| crystal | symmetry | system | method | remark | result |
|---|---|---|---|---|---|
| LaScO3 | R-3c, rhombohedral | hole-type charge carriers | r2SCAN+SOC | - | Seebeck coefficient at room temperature and a carrier concentration of 1e+18 cm⁻³ 497 μV K⁻¹; Seebeck coefficient at room temperature and a carrier concentration of 1e+19 cm⁻³ 302 μV K⁻¹; Seebeck coefficient at room temperature and a carrier concentration of 1e+20 cm⁻³ 136 μV K⁻¹; Seebeck coefficient at room temperature and a carrier concentration of 1e+21 cm⁻³ 102 μV K⁻¹ |
| SrHfO3 | P4/mbm, tetragonal | hole-type charge carriers | HSE06+SOC | - | Seebeck coefficient at room temperature and a carrier concentration of 1e+18 cm⁻³ 648 μV K⁻¹; Seebeck coefficient at room temperature and a carrier concentration of 1e+19 cm⁻³ 451 μV K⁻¹; Seebeck coefficient at room temperature and a carrier concentration of 1e+20 cm⁻³ 259 μV K⁻¹; Seebeck coefficient at room temperature and a carrier concentration of 1e+21 cm⁻³ 109 μV K⁻¹ |
| As2Se2S | R-3m, rhombohedral | mobile electrons | HSE06+SOC | - | Seebeck coefficient at room temperature and a carrier concentration of 1e+18 cm⁻³ -292 μV K⁻¹; Seebeck coefficient at room temperature and a carrier concentration of 1e+19 cm⁻³ -134 μV K⁻¹; Seebeck coefficient at room temperature and a carrier concentration of 1e+20 cm⁻³ -85 μV K⁻¹ |
| Sr4Al6CrO16 | I-4m2, tetragonal | mobile electrons | r2SCAN+SOC | The electrons are so heavy that they may hop rather than move in bands, which the calculation assumes | Seebeck coefficient at room temperature and a carrier concentration of 1e+18 cm⁻³ -688 μV K⁻¹; Seebeck coefficient at room temperature and a carrier concentration of 1e+19 cm⁻³ -490 μV K⁻¹; Seebeck coefficient at room temperature and a carrier concentration of 1e+20 cm⁻³ -293 μV K⁻¹; Seebeck coefficient at room temperature and a carrier concentration of 1e+21 cm⁻³ -100 μV K⁻¹ |
| rock-salt RbBr | - | mobile electrons | r2SCAN+SOC | - | Seebeck coefficient at room temperature and a carrier concentration of 1e+18 cm⁻³ -370 μV K⁻¹; Seebeck coefficient at room temperature and a carrier concentration of 1e+19 cm⁻³ -182 μV K⁻¹; Seebeck coefficient at room temperature and a carrier concentration of 1e+20 cm⁻³ -54 μV K⁻¹ |
| ZnInGaSe2S2 | P1 | holes | HSE06+SOC | - | Seebeck coefficient at room temperature and a carrier concentration of 1e+18 cm⁻³ 534 μV K⁻¹; Seebeck coefficient at room temperature and a carrier concentration of 1e+19 cm⁻³ 341 μV K⁻¹; Seebeck coefficient at room temperature and a carrier concentration of 1e+20 cm⁻³ 173 μV K⁻¹; Seebeck coefficient at room temperature and a carrier concentration of 1e+21 cm⁻³ 67 μV K⁻¹ |
| PbSO4 | Pnma, orthorhombic | hole-type charge carriers | HSE06+SOC | - | Seebeck coefficient at room temperature and a carrier concentration of 1e+18 cm⁻³ 585 μV K⁻¹; Seebeck coefficient at room temperature and a carrier concentration of 1e+19 cm⁻³ 388 μV K⁻¹; Seebeck coefficient at room temperature and a carrier concentration of 1e+20 cm⁻³ 204 μV K⁻¹; Seebeck coefficient at room temperature and a carrier concentration of 1e+21 cm⁻³ 93 μV K⁻¹ |
| HfTiO4 | P1, triclinic | mobile electrons | r2SCAN+SOC | The electrons are so heavy that they may hop rather than move in bands, which the calculation assumes | Seebeck coefficient at room temperature and a carrier concentration of 1e+18 cm⁻³ -724 μV K⁻¹; Seebeck coefficient at room temperature and a carrier concentration of 1e+19 cm⁻³ -525 μV K⁻¹; Seebeck coefficient at room temperature and a carrier concentration of 1e+20 cm⁻³ -327 μV K⁻¹; Seebeck coefficient at room temperature and a carrier concentration of 1e+21 cm⁻³ -126 μV K⁻¹ |
| GeO2 | Ama2, orthorhombic | mobile electrons | HSE06+SOC | - | Seebeck coefficient at room temperature and a carrier concentration of 1e+18 cm⁻³ -400 μV K⁻¹; Seebeck coefficient at room temperature and a carrier concentration of 1e+19 cm⁻³ -210 μV K⁻¹; Seebeck coefficient at room temperature and a carrier concentration of 1e+20 cm⁻³ -67 μV K⁻¹ |
| Y4Al4O11 | Pm, monoclinic | hole-type charge carriers | HSE06+SOC | - | Seebeck coefficient at room temperature and a carrier concentration of 1e+18 cm⁻³ 513 μV K⁻¹; Seebeck coefficient at room temperature and a carrier concentration of 1e+19 cm⁻³ 318 μV K⁻¹; Seebeck coefficient at room temperature and a carrier concentration of 1e+20 cm⁻³ 144 μV K⁻¹; Seebeck coefficient at room temperature and a carrier concentration of 1e+21 cm⁻³ 34 μV K⁻¹ |
| Ba4Sn2O | P21/m | electrons | r2SCAN+SOC | The undoped crystal's own electrons and holes change the coefficient by 10 μV/K or more up to 10²⁰ per cm³ at 300 K, up to 10²⁰ at 600 K and up to 10²¹ at 900 K, and the second set's often at heavier doping and lower temperature too. Those values hang on the overlap, and on giving electrons and holes the same relaxation time. r2SCAN can close a real gap. HSE06 gives these bands no gap | Seebeck coefficient at room temperature and a carrier concentration of 1e+18 cm⁻³ -18 μV K⁻¹; Seebeck coefficient at room temperature and a carrier concentration of 1e+19 cm⁻³ -26 μV K⁻¹; Seebeck coefficient at room temperature and a carrier concentration of 1e+20 cm⁻³ -83 μV K⁻¹; Seebeck coefficient at room temperature and a carrier concentration of 1e+21 cm⁻³ -43 μV K⁻¹ |
| AgTaF6 | P4_2/mcm, tetragonal | hole-type charge carriers | r2SCAN+SOC | The holes are so heavy that they may hop rather than move in bands, which the calculation assumes | Seebeck coefficient at room temperature and a carrier concentration of 1e+18 cm⁻³ 779 μV K⁻¹; Seebeck coefficient at room temperature and a carrier concentration of 1e+19 cm⁻³ 581 μV K⁻¹; Seebeck coefficient at room temperature and a carrier concentration of 1e+20 cm⁻³ 382 μV K⁻¹; Seebeck coefficient at room temperature and a carrier concentration of 1e+21 cm⁻³ 184 μV K⁻¹ |